DFT results

Within r2SCAN+rVV10, Cs$_{3}$Sm$_{2}$TbTe$_{6}$ (space group C2/m, #12) is found to have a m$_{e}$* along b of 0.41 mₑ, an effective mass of electrons along the crystallographic a axis of 0.41 mₑ and an out-of-plane (⊥ ab) electron effective mass m* of 0.62 mₑ. Within DFT-r2SCAN, Li$_{4}$GaRuO$_{6}$ (space group C2, #5) is found to have a largest on-site spin moment (sphere-integrated) of 1.60 μ_B. Within DFT-r2SCAN, RuOF (space group P4$_{2}$/m, #84) is found to have an electron DOS effective mass of 8.4 mₑ, an electron effective density of states (Nc) at 300 K of 6.1e+20 cm^-3, an energy difference from the first conduction band to the next with the same spin of 0.00 eV, an effective hole mass of 4.5 mₑ, a hole density-of-states effective mass of 9.1 mₑ and a N$_{v}$ at 300 K of 6.9e+20 cm^-3. Within r2SCAN+rVV10, Ba$_{8}$Pt$_{3}$Cu (space group R-3m, #166) is found to have a Re ε$_{r}$ at 633 nm wavelength of -3.3 and an optical dielectric constant (imaginary part, 633 nm) of 7.6. Sr$_{3}$ZnIn$_{2}$ (space group Cmmm, #65) was studied in DFT-r2SCAN, where its shear modulus equals 12.0 GPa, its elastic modulus equals 31.8 GPa, its Poisson's ratio equals 0.32, its mass density equals 4.80 g/cm3, its bulk modulus (K) equals 29.4 GPa and its elastic anisotropy (universal index) equals 19. Within r2SCAN+rVV10, C$_{12}$H$_{12}$F$_{4}$O$_{8}$Zn (space group P-1, #2) is found to have an E_above_hull of 269 meV/atom, a cohesive energy of 4.76 eV per atom and a mass density of 2.00 g/cm3. Within r2SCAN shifted to the HSE06 gap, Li$_{2}$MoSiN$_{4}$ (space group I-4, #82) is found to have an optical absorption edge at 1 μm⁻¹ (direct transitions only) of 3.55 eV, a calculated E$_{onset}$ − E$_{g}$ of 0.42 eV, an optical absorption edge at 10 μm⁻¹ (direct transitions only) of 4.10 eV, an absorption coefficient at 589 nm from direct transitions of 0.00 per μm and a photovoltaic efficiency limit of a 0.5 μm film from direct optical transitions of 1.2 %. Within DFT-r2SCAN, LaGaGe (space group P3m1, #156) is found to have a lanthanum 5d density of states at the Fermi energy per eV per lanthanum atom of 0.18, a lanthanum 4f density of states at the Fermi energy per eV per lanthanum atom of 0.072, a gallium 4s density of states at the Fermi energy per eV per gallium atom of 0.030, a gallium 4p density of states at the Fermi energy per eV per gallium atom of 0.098, a germanium 4s density of states at the Fermi energy per eV per germanium atom of 0.023 and a germanium 4p density of states at the Fermi energy per eV per germanium atom of 0.070. Within r2SCAN+rVV10, C$_{22}$H$_{16}$CoN$_{14}$S$_{2}$ (space group P-1, #2) is found to have a magnitude of C$_{Q}$(S) of 36.0 MHz and a highest nuclear quadrupole resonance frequency of sulfur of 18.0 MHz. Within r2SCAN+rVV10, BaMgSbH (space group P3m1, #156) is found to have a shear modulus of 26.8 GPa, an elastic modulus of 64.8 GPa, a Poisson's ratio of 0.21, a mass density of 4.66 g/cm3, a bulk modulus (K) of 34.1 GPa and an elastic anisotropy (universal index) of 1.0. Within r2SCAN + SOC, CdCrF$_{6}$ (space group R-3, #148) is found to have a μ$_{orb}$ of Cr (spins ∥ c) of -0.024 μ_B and an orbital moment of Cr for a-axis magnetisation of -0.046 μ_B. Cs$_{3}$FeCl$_{5}$ (space group I4/mcm, #140) was studied in r2SCAN+U+rVV10 shifted to the HSE06 gap, where its n$_{o}$(589 nm) equals 1.69 and its n$_{c}$(589 nm) equals 1.68.